DFT-LDA run on Cs2AgYF6 [P4/mmm, tetragonal], 67% unlike-species pairs, P4/mmm ordering finished: ΔE vs. Fm-3m order = 31.35 meV per atom
PET-OMat-S (machine-learned potential) run on GdInPb [P63/mmc, hexagonal] finished: heat of formation = -0.32 eV atom⁻¹
DFT (PBEsol) run on TaSbO5 [P1, triclinic], 67% unlike-species pairs, P1 ordering finished: conduction-band effective mass = 0.50 m₀
rigid-ion Morse (force field) run on Ba2TiSnO6 [P4/mmm], -1% biaxial strain in the (110) plane finished: atomic volume = 13.3 Å³/atom
DFT (PBEsol) run on ordered Ba0.5Sr0.5NbO3 [P4/mmm, tetragonal], constrained to the BaSrPb2O6 lattice finished: mean NN distance = 2.301 Å, Nb-site bond length averaged over the 6 nearest neighbours = 2.126 Å
r2SCAN meta-GGA run on ordered Ba0.5Ca0.5ZrO3 [Cmcm, orthorhombic] finished: heat of formation = -3.60 eV atom⁻¹
DFT-LDA run on ordered Sn0.25Si0.75 [P3m1, trigonal], constrained to the GeSi3 lattice finished: near-Fermi-level density of states (DOS, window half-width ≈ 0.2 eV) = 0.129 states/eV per atom, isotropic shear modulus μ (Hill approximation) = 44.72 GPa, VRH-averaged elastic modulus E = 119.8 GPa, C11 = 185.9 GPa, C12 = 107.3 GPa, C13 = 72.28 GPa
DFT (PBEsol) run on ordered In0.8Al0.2P0.6Sb0.4 [Cm, monoclinic] finished: lattice constant a = 22.33 Å, b lattice parameter = 4.262 Å, unit cell dimension c = 6.002 Å, volumetric mass density = 4.962 g/cc, mean NN distance = 2.537 Å, conventional unit cell angle β = 105.4 degrees